Crystal, Space group, Theory, Remark, Formation energy referenced to the Pm-3m phases of TiFe and TiCo [meV/atom]
Ti2FeCo, P4/mmm, r²SCAN, doubtful: it includes the strain energy of another functional's geometry, -3.098